Calculated properties

Formula & Space group & System & Theory & Remark & Result \\
\hline
In5Ga3Se8 & Pm & neutral Se vacancy (site 8 of 8), 32-atom cell & r²SCAN+D3(BJ) & - & average nearest-neighbor outward relaxation at the defect site -0.187 angstrom; maximum host-atom displacement 0.451 angstrom \\
rhombohedral LaYBiTe & R3m, rhombohedral & neutral yttrium vacancy, 52-site supercell & r2SCAN meta-GGA & - & average nearest-neighbor outward relaxation at the defect site -0.010 angstrom; maximum host-atom displacement 0.056 angstrom \\
hexagonal YHBrI & P-6m2, hexagonal & neutral yttrium vacancy (site 1 of 2), 32-site supercell & rev-vdW-DF2 & - & average nearest-neighbor outward relaxation at the defect site -0.657 angstrom; maximum host-atom displacement 2.944 angstrom \\
cubic HfWZn4 & F-43m, cubic & neutral zinc antisite on the tungsten site, 24-site supercell & r2SCAN meta-GGA & - & average nearest-neighbor outward relaxation at the defect site 0.040 angstrom; maximum host-atom displacement 0.047 angstrom \\
tetragonal Pt9ZnIn2 & P4/mmm, tetragonal & neutral indium antisite on the platinum site (site 3 of 4), 24-site supercell & r2SCAN meta-GGA & - & average nearest-neighbor outward relaxation at the defect site -0.001 angstrom; maximum host-atom displacement 0.031 angstrom \\
cubic Mg2Si & - & neutral magnesium antisite on the silicon site, 48-site supercell & r2SCAN meta-GGA & - & average nearest-neighbor outward relaxation at the defect site 0.091 angstrom; maximum host-atom displacement 0.091 angstrom \\
La3RhIn3Si2 & P31m & neutral Si vacancy, 27-atom cell & r2SCAN meta-GGA & - & average nearest-neighbor outward relaxation at the defect site -0.010 angstrom; maximum host-atom displacement 0.097 angstrom \\
Sr2LaInTe4 & P2/m & neutral In vacancy, 32-atom cell & r2SCAN meta-GGA & - & average nearest-neighbor outward relaxation at the defect site 0.026 angstrom; maximum host-atom displacement 0.070 angstrom \\
monoclinic ScCoTiSi2 & C2/m, monoclinic & neutral titanium antisite on the silicon site (3-fold site), 30-site supercell & r2SCAN meta-GGA & - & average nearest-neighbor outward relaxation at the defect site 0.265 angstrom; maximum host-atom displacement 0.699 angstrom \\
orthorhombic Al4P3As & Amm2, orthorhombic & neutral phosphorus vacancy (site 3 of 4), 32-site supercell & r2SCAN meta-GGA & - & average nearest-neighbor outward relaxation at the defect site -0.174 angstrom; maximum host-atom displacement 0.214 angstrom \\
monoclinic Zr4BN2 & P21/m, monoclinic & neutral nitrogen vacancy, 28-site supercell & r2SCAN meta-GGA & - & average nearest-neighbor outward relaxation at the defect site 0.062 angstrom; maximum host-atom displacement 0.084 angstrom \\
monoclinic TiNiSi4 & C2/m, monoclinic & neutral nickel antisite on the silicon site (next to 3 Si and 4 Ti), 36-site supercell & r2SCAN meta-GGA & - & average nearest-neighbor outward relaxation at the defect site -0.047 angstrom; maximum host-atom displacement 0.121 angstrom \\
monoclinic Sr2H3B5O11 & C2, monoclinic & neutral boron vacancy (site 3 of 3), 42-site supercell & HSE06 hybrid DFT & - & average nearest-neighbor outward relaxation at the defect site -0.087 angstrom; maximum host-atom displacement 0.541 angstrom \\
tetragonal BeH2 & I-42d, tetragonal & neutral beryllium vacancy, 48-site supercell & r2SCAN meta-GGA & doubtful: the result may have an error that comes from the set-up or the analysis & average nearest-neighbor outward relaxation at the defect site -0.731 angstrom \\
In3Ga3AlSb7 & P1 & neutral Al-on-In antisite (site 1 of 3), 28-atom cell & r2SCAN meta-GGA & - & average nearest-neighbor outward relaxation at the defect site -0.123 angstrom; maximum host-atom displacement 0.138 angstrom \\
K2ThF6 & P-62m & neutral F vacancy (10-fold site), 27-atom cell & r2SCAN meta-GGA & - & average nearest-neighbor outward relaxation at the defect site -0.029 angstrom; maximum host-atom displacement 0.071 angstrom \\
trigonal Cd5ZnS4Se2 & P3m1, trigonal & neutral sulfur vacancy (site 1 of 4), 36-site supercell & r2SCAN meta-GGA & - & average nearest-neighbor outward relaxation at the defect site -0.304 angstrom; maximum host-atom displacement 0.673 angstrom \\
tetragonal Zr2PdZn2 & P4/mbm, tetragonal & neutral zirconium antisite on the zinc site, 30-site supercell & r2SCAN meta-GGA & - & average nearest-neighbor outward relaxation at the defect site 0.102 angstrom; maximum host-atom displacement 0.387 angstrom \\
Mg3Ir2RhSn3 & P-62m & neutral Ir vacancy, 27-atom cell & r2SCAN meta-GGA & - & average nearest-neighbor outward relaxation at the defect site 0.031 angstrom; maximum host-atom displacement 0.156 angstrom \\
cubic FeRhPdZn & F-43m, cubic & neutral zinc antisite on the palladium site, 32-site supercell & r2SCAN meta-GGA & - & average nearest-neighbor outward relaxation at the defect site 0.004 angstrom; maximum host-atom displacement 0.025 angstrom \\
trigonal Cd3STe2 & P3m1, trigonal & neutral cadmium vacancy (site 6 of 6), 48-site supercell & r2SCAN meta-GGA & - & average nearest-neighbor outward relaxation at the defect site -0.023 angstrom; maximum host-atom displacement 0.330 angstrom \\
Ta2Zn3Al3 & Pmmm & neutral Zn-on-Al antisite (site 2 of 3), 32-atom cell & r2SCAN meta-GGA & - & average nearest-neighbor outward relaxation at the defect site -0.005 angstrom; maximum host-atom displacement 0.023 angstrom \\
tetragonal La2GeMoO8 & I-4, tetragonal & neutral germanium vacancy, 48-site supercell & r2SCAN meta-GGA & - & average nearest-neighbor outward relaxation at the defect site 0.380 angstrom; maximum host-atom displacement 0.588 angstrom \\
Ba2PoMnO6 & Fm-3m & neutral Mn-on-Po antisite, 40-atom cell & r2SCAN meta-GGA & not the ground state & average nearest-neighbor outward relaxation at the defect site -0.158 angstrom; maximum host-atom displacement 0.158 angstrom \\